Simulation summary

Hf diffusion along the coincidence interface of Cu(111) with Ta-terminated WC-type TaN(0001) (matched at 4:3 surface cells, rotated by 30°, TaN strained by -0.6% and -0.6%) was studied in RPBE (remark: the same calculation in r2SCAN missed its lab check; an idealized interface; may depend on the cell's width), where its total activation energy for diffusion along [-101] equals 0.82 eV, its total activation energy for diffusion along [1-21] equals 0.82 eV, its activation energy in the easiest direction minus the bulk value equals -0.63 eV and its effective boundary activation energy with segregation, Qgb + E_seg, minus the bulk activation energy (lowest-Q direction) equals -0.90 eV.

Within RPBE, S diffusion along the coincidence interface of Ir(111) with bcc Ta(110) (matched at 6:5 surface cells, rotated by 19.5°, Ta strained by 0.8% and -1.3%) (remark: the same calculation in r2SCAN missed its lab check; an idealized interface; metastable, as the host can rebuild around the defect; the defect probably lies lower away from the interface) is found to have a total activation energy for diffusion along [-101] of 0.51 eV and a total activation energy for diffusion along [1-21] of 0.51 eV.

Br diffusion along the coincidence-site-lattice interface between Rh(111) and Al-terminated α-Al2O3(0001) (3:1 heterointerface supercell, azimuthal angle 30°, misfit strain of -2.2% and -2.2% accommodated in Al2O3) was studied in PBEsol (remark: the same calculation in r2SCAN missed its lab check; an idealized interface; the cell's two interfaces act on each other across the thin layer), where its total activation energy for diffusion along [-101] equals 2.28 eV, its total activation energy for diffusion along [1-21] equals 2.28 eV, its activation energy in the easiest direction minus the bulk value equals -1.04 eV and its effective boundary activation energy with segregation, Qgb + E_seg, minus the bulk activation energy (lowest-Q direction) equals -2.47 eV.

Within PBEsol, Th diffusion along the coincidence interface of Ir(111) with Al-terminated α-Al2O3(0001) (matched at 3:1 surface cells, rotated by 30°, Al2O3 strained by -1.1% and -1.1%) (remark: the same calculation in r2SCAN missed its lab check; an idealized interface; the cell's two interfaces act on each other across the thin layer) is found to have a total activation energy for diffusion along [-101] of 3.18 eV, a total activation energy for diffusion along [1-21] of 3.18 eV, an activation energy in the easiest direction minus the bulk value of -0.20 eV and an effective boundary activation energy with segregation, Qgb + E_seg, minus the bulk activation energy (lowest-Q direction) of -3.18 eV.

boundary diffusion of Co in hcp Ru along the (11-23)[1-100] symmetric tilt boundary was studied in PBEsol (remark: the same calculation in r2SCAN missed its lab check), where its total activation energy for diffusion along [1-100] equals 1.72 eV.

Within PBEsol, hydrogen diffusion along the CSL heterointerface of Mo(110) and β-phase Si3N4(0001) (15:2 heterointerface supercell, azimuthal angle 19.5°, misfit strain of 3.6% and 1.5% accommodated in Si3N4) (remark: the same calculation in r2SCAN missed its lab check; an idealized interface) is found to have a total activation energy for diffusion along [-111] of 1.11 eV, a total activation energy for diffusion along [1-12] of 0.83 eV, an activation energy in the easiest direction minus the bulk value of 0.66 eV and an effective boundary activation energy with segregation, Qgb + E_seg, minus the bulk activation energy (lowest-Q direction) of -0.38 eV.

S diffusion along the coincidence interface of Rh(111) with N-terminated TiN(111) (matched at 16:13 surface cells, rotated by 13.9°, TiN strained by -0.4% and -0.4%) was studied in RPBE (remark: the same calculation in r2SCAN missed its lab check; an idealized interface), where its total activation energy for diffusion along [-101] equals 1.36 eV, its total activation energy for diffusion along [1-21] equals 1.36 eV, its activation energy in the easiest direction minus the bulk value equals -0.72 eV and its effective boundary activation energy with segregation, Qgb + E_seg, minus the bulk activation energy (lowest-Q direction) equals -2.04 eV.

Cu diffusion along the coincidence interface of Ru(0001) with two sheets of graphene (supercell with 13:16 surface unit cells, rotation angle 13.9°, in-plane strains in graphene of -1% and -1%) was studied in rev-vdW-DF2 (remark: the same calculation in r2SCAN missed its lab check; an idealized interface), where its total activation energy for diffusion along [2-1-10] equals 3.09 eV, its total activation energy for diffusion along [01-10] equals 3.09 eV, its activation energy in the easiest direction minus the bulk value equals -1.66 eV and its effective boundary activation energy with segregation, Qgb + E_seg, minus the bulk activation energy (lowest-Q direction) equals -2.66 eV.

Within r2SCAN, in-plane diffusion of C in the Σ3 (111)/[1-10] symmetric tilt GB of BCC Mo (remark: this method missed its lab check) is found to have a total activation energy for diffusion along [1-10] of 1.93 eV, a total activation energy for diffusion along [11-2] of 1.97 eV, an activation energy in the easiest direction minus the bulk value of 0.61 eV and an effective boundary activation energy with segregation, Qgb + E_seg, minus the bulk activation energy (lowest-Q direction) of -1.82 eV.

grain boundary diffusion of C along the Σ3(112)[1-10] symmetric tilt boundary of fcc Ir was studied in r2SCAN (remark: this method missed its lab check), where its total activation energy for diffusion along [1-10] equals 0.43 eV, its total activation energy for diffusion along [11-1] equals 1.78 eV, its activation energy in the easiest direction minus the bulk value equals -1.12 eV and its effective boundary activation energy with segregation, Qgb + E_seg, minus the bulk activation energy (lowest-Q direction) equals -2.18 eV.

Within RPBE, C diffusion along the Σ3 (111)[1-10] symmetric tilt grain boundary in bcc W (remark: the same calculation in r2SCAN missed its lab check) is found to have a total activation energy for diffusion along [1-10] of 2.39 eV, a total activation energy for diffusion along [11-2] of 2.39 eV, an activation energy in the easiest direction minus the bulk value of 0.91 eV and an effective boundary activation energy with segregation, Qgb + E_seg, minus the bulk activation energy (lowest-Q direction) of -1.98 eV.

Within r2SCAN, Sn diffusion along the coincidence interface of Cu(111) with Ta-terminated trigonal Ta2N(0001) (13:9 heterointerface supercell, azimuthal angle 13.9°, misfit strain of -1.2% and -1.2% accommodated in Ta2N) (remark: this method missed its lab check; an idealized interface) is found to have a total activation energy for diffusion along [-101] of 1.54 eV, a total activation energy for diffusion along [1-21] of 1.54 eV, an activation energy in the easiest direction minus the bulk value of -0.14 eV and an effective boundary activation energy with segregation, Qgb + E_seg, minus the bulk activation energy (lowest-Q direction) of -0.43 eV.

Within RPBE, Sn diffusion along the Ru(0001)/Ti-terminated TiN(111) coincidence interface (16:13 heterointerface supercell, azimuthal angle 13.9°, misfit strain of 0.3% and 0.3% accommodated in TiN) (remark: the same calculation in r2SCAN missed its lab check; an idealized interface) is found to have a total activation energy for diffusion along [2-1-10] of 3.52 eV, a total activation energy for diffusion along [01-10] of 3.52 eV, an activation energy in the easiest direction minus the bulk value of -0.92 eV and an effective boundary activation energy with segregation, Qgb + E_seg, minus the bulk activation energy (lowest-Q direction) of -1.66 eV.

Within r2SCAN, C migration along the fcc Ag Σ11 (113)[1-10] symmetric tilt GB (remark: this method missed its lab check) is found to have a total activation energy for diffusion along [1-10] of 0.77 eV, a total activation energy for diffusion along [33-2] of 0.95 eV, an activation energy in the easiest direction minus the bulk value of -0.08 eV and an effective boundary activation energy with segregation, Qgb + E_seg, minus the bulk activation energy (lowest-Q direction) of -0.39 eV.

Cu diffusion along the Σ5 (001) twist GB in fcc Al was studied in r2SCAN (remark: this method missed its lab check; may depend on the cell's width), where its total activation energy for diffusion along [310] equals 0.98 eV, its total activation energy for diffusion along [-130] equals 0.98 eV, its activation energy in the easiest direction minus the bulk value equals -0.40 eV and its effective boundary activation energy with segregation, Qgb + E_seg, minus the bulk activation energy (lowest-Q direction) equals -0.68 eV.

Within RPBE, diffusion of B along the fcc Cu Σ5 (310)[001] symmetric tilt GB (remark: the same calculation in r2SCAN missed its lab check) is found to have a total activation energy for diffusion along [001] of 0.96 eV, a total activation energy for diffusion along [1-30] of 1.28 eV, an activation energy in the easiest direction minus the bulk value of 0.08 eV and an effective boundary activation energy with segregation, Qgb + E_seg, minus the bulk activation energy (lowest-Q direction) of -1.22 eV.

Within RPBE, F diffusion along the coincidence interface of Ir(111) with Ti-terminated TiN(111) (matched at 16:13 surface cells, rotated by 13.9°, TiN strained by 0.8% and 0.8%) (remark: the same calculation in r2SCAN missed its lab check; an idealized interface) is found to have a total activation energy for diffusion along [-101] of 2.02 eV and a total activation energy for diffusion along [1-21] of 2.02 eV.

Within r2SCAN, Mg diffusion along the coincidence interface of Cu(111) with bcc Ta(110) (coincidence lattice with 14:10 surface cells, θ = 10.2°, ε(Ta) = 3.1%, -2.7%) (remark: this method missed its lab check; an idealized interface) is found to have a total activation energy for diffusion along [-101] of 1.64 eV, a total activation energy for diffusion along [1-21] of 1.64 eV, an activation energy in the easiest direction minus the bulk value of -0.15 eV and an effective boundary activation energy with segregation, Qgb + E_seg, minus the bulk activation energy (lowest-Q direction) of -0.31 eV.

Cu diffusion along the Σ5 (001) twist grain boundary in fcc Rh was studied in r2SCAN (remark: this method missed its lab check), where its total activation energy for diffusion along [310] equals 1.80 eV and its total activation energy for diffusion along [-130] equals 1.80 eV.

Within PBEsol, Zr diffusion along the coincidence-site-lattice interface between Cu(111) and Al-terminated α-Al2O3(0001) (13:4 heterointerface supercell, azimuthal angle 13.9°, misfit strain of -4.2% and -4.2% accommodated in Al2O3) (remark: the same calculation in r2SCAN missed its lab check; an idealized interface; metastable, as the host can rebuild around the defect; the cell's two interfaces act on each other across the thin layer) is found to have a total activation energy for diffusion along [-101] of 2.89 eV, a total activation energy for diffusion along [1-21] of 2.89 eV, an activation energy in the easiest direction minus the bulk value of 1.22 eV and an effective boundary activation energy with segregation, Qgb + E_seg, minus the bulk activation energy (lowest-Q direction) of -1.68 eV.

boundary diffusion of S along the commensurate (coincidence) Cu(111)/3C-SiC(111) interface, Si termination (13:9 heterointerface supercell, azimuthal angle 13.9°, misfit strain of -1.4% and -1.4% accommodated in SiC) was studied in PBEsol (remark: the same calculation in r2SCAN missed its lab check; an idealized interface), where its total activation energy for diffusion along [-101] equals 2.29 eV and its total activation energy for diffusion along [1-21] equals 2.29 eV.

Within r2SCAN, Co diffusion along the coincidence interface of Cu(111) with N-terminated TiN(111) (matched at 4:3 surface cells, rotated by 30°, TiN strained by -2.4% and -2.4%) (remark: this method missed its lab check; an idealized interface) is found to have a total activation energy for diffusion along [-101] of 1.07 eV, a total activation energy for diffusion along [1-21] of 1.07 eV, an activation energy in the easiest direction minus the bulk value of -0.92 eV and an effective boundary activation energy with segregation, Qgb + E_seg, minus the bulk activation energy (lowest-Q direction) of -1.20 eV.

O diffusion along the coincidence interface of Mo(110) with Si-terminated 3C-SiC(111) (matched at 6:5 surface cells, rotated by 19.5°, SiC strained by 2.3% and 0.2%) was studied in PBEsol (remark: the same calculation in r2SCAN missed its lab check; an idealized interface), where its total activation energy for diffusion along [-111] equals 1.51 eV and its total activation energy for diffusion along [1-12] equals 1.77 eV.

Within PBEsol, silicon diffusion along the CSL heterointerface of Mo(110) and Ta-terminated TaN(0001) in the WC structure (15:14 heterointerface supercell, azimuthal angle 0.4°, misfit strain of 1.4% and -0.7% accommodated in TaN) (remark: the same calculation in r2SCAN missed its lab check; an idealized interface) is found to have a total activation energy for diffusion along [-111] of 4.26 eV and a total activation energy for diffusion along [1-12] of 4.00 eV.

Within r2SCAN, P diffusion along the coincidence interface of Ir(111) with O-terminated α-quartz SiO2(0001) (matched at 13:4 surface cells, rotated by 13.9°, SiO2 strained by -0.4% and -0.4%) (remark: this method missed its lab check; an idealized interface; metastable, as the host can rebuild around the defect) is found to have a total activation energy for diffusion along [-101] of 1.63 eV, a total activation energy for diffusion along [1-21] of 1.63 eV, an activation energy in the easiest direction minus the bulk value of -0.49 eV and an effective boundary activation energy with segregation, Qgb + E_seg, minus the bulk activation energy (lowest-Q direction) of -4.41 eV.

Mo diffusion along the coincidence interface of Rh(111) with O-terminated α-quartz SiO2(0001) (matched at 13:4 surface cells, rotated by 13.9°, SiO2 strained by -1.5% and -1.5%) was studied in PBEsol (remark: the same calculation in r2SCAN missed its lab check; an idealized interface; metastable, as the host can rebuild around the defect; not relaxed in its magnetic state), where its total activation energy for diffusion along [-101] equals 3.14 eV, its total activation energy for diffusion along [1-21] equals 3.14 eV, its activation energy in the easiest direction minus the bulk value equals -1.10 eV and its effective boundary activation energy with segregation, Qgb + E_seg, minus the bulk activation energy (lowest-Q direction) equals -2.18 eV.

Within r2SCAN, Si diffusion along the coherent interface of Rh(111) with Ru(0001) (coincidence lattice with 1:1 surface cells, θ = 0°, ε(Ru) = -0.6%, -0.6%) (remark: this method missed its lab check; an idealized interface) is found to have a total activation energy for diffusion along [-101] of 2.64 eV, a total activation energy for diffusion along [1-21] of 2.64 eV, an activation energy in the easiest direction minus the bulk value of -0.22 eV and an effective boundary activation energy with segregation, Qgb + E_seg, minus the bulk activation energy (lowest-Q direction) of -0.17 eV.

Within PBEsol, Cu diffusion along the coherent interface of Al(111) with Ti-terminated TiN(111) (1:1 heterointerface supercell, azimuthal angle 0°, misfit strain of -5.6% and -5.6% accommodated in TiN) (remark: the same calculation in r2SCAN missed its lab check; an idealized interface) is found to have a total activation energy for diffusion along [-101] of 1.28 eV, a total activation energy for diffusion along [1-21] of 1.28 eV, an activation energy in the easiest direction minus the bulk value of -0.05 eV and an effective boundary activation energy with segregation, Qgb + E_seg, minus the bulk activation energy (lowest-Q direction) of -0.03 eV.

Within PBEsol, interfacial diffusion of Sn at the Cu(111)/Ru(0001) coincidence interface (coincidence lattice with 13:12 surface cells, θ = 16.1°, ε(Ru) = -2.7%, -2.7%) (remark: the same calculation in r2SCAN missed its lab check; an idealized interface) is found to have a total activation energy for diffusion along [-101] of 1.57 eV, a total activation energy for diffusion along [1-21] of 1.57 eV, an activation energy in the easiest direction minus the bulk value of -0.21 eV and an effective boundary activation energy with segregation, Qgb + E_seg, minus the bulk activation energy (lowest-Q direction) of -0.63 eV.

W diffusion along the coincidence interface of Ru(0001) with N-terminated wurtzite AlN(000-1) (4:3 heterointerface supercell, azimuthal angle 30°, misfit strain of 0.5% and 0.5% accommodated in AlN) was studied in PBEsol (remark: the same calculation in r2SCAN missed its lab check; an idealized interface), where its total activation energy for diffusion along [2-1-10] equals 3.59 eV, its total activation energy for diffusion along [01-10] equals 3.59 eV, its activation energy in the easiest direction minus the bulk value equals -1.97 eV and its effective boundary activation energy with segregation, Qgb + E_seg, minus the bulk activation energy (lowest-Q direction) equals -2.55 eV.

hydrogen diffusion along the CSL heterointerface of Cu(111) and β-phase Si3N4(0001) (9:1 heterointerface supercell, azimuthal angle 0°, misfit strain of -0.3% and -0.3% accommodated in Si3N4) was studied in r2SCAN (remark: this method missed its lab check; an idealized interface), where its total activation energy for diffusion along [-101] equals 0.66 eV, its total activation energy for diffusion along [1-21] equals 0.66 eV, its activation energy in the easiest direction minus the bulk value equals 0.30 eV and its effective boundary activation energy with segregation, Qgb + E_seg, minus the bulk activation energy (lowest-Q direction) equals -0.16 eV.

Within PBEsol, H diffusion along the coincidence interface of Ru(0001) with β-Si3N4(0001) (25:3 heterointerface supercell, azimuthal angle 30°, misfit strain of 2.6% and 2.6% accommodated in Si3N4) (remark: the same calculation in r2SCAN missed its lab check; an idealized interface) is found to have a total activation energy for diffusion along [2-1-10] of 0.92 eV, a total activation energy for diffusion along [01-10] of 0.92 eV, an activation energy in the easiest direction minus the bulk value of 0.33 eV and an effective boundary activation energy with segregation, Qgb + E_seg, minus the bulk activation energy (lowest-Q direction) of -0.30 eV.